First-principles data

unsupported 6-cation-layer HfO₂ (001) slab cleaved from the tetragonal P42/nmc phase, indexed on a 3.6 × 3.6 × 5.2 Å cell, with 1 × (O replaced by NH) on each face per 25 Å² cell by r2SCAN+rVV10 (remark: not checked against measurements; it may have no barrier to the lower form; only metastable) -> interlayer spacing between cation layers 1 and 2 (numbered from the surface, averaged over both faces) 2.592 angstrom, interlayer spacing between cation layers 2 and 3 (numbered from the surface, averaged over both faces) 2.598 angstrom, interlayer spacing between cation layers 3 and 4 (numbered from the surface, averaged over both faces) 2.591 angstrom
a free-standing (201) film of 5 cation layers cut from antipolar orthorhombic (Pbca) ZrO2, indexed on a 10.1 × 5.3 × 5.1 Å cell, bare by r2SCAN+rVV10 (remark: not checked against measurements; it may have no barrier to the lower form; only metastable) -> interlayer separation Δz between cation planes 1 and 2 (plane 1 on the higher-vacuum-level side) 1.390 angstrom, interlayer separation Δz between cation planes 2 and 3 (plane 1 on the higher-vacuum-level side) 2.022 angstrom, interlayer separation Δz between cation planes 3 and 4 (plane 1 on the higher-vacuum-level side) 1.737 angstrom, interlayer separation Δz between cation planes 4 and 5 (plane 1 on the higher-vacuum-level side) 1.700 angstrom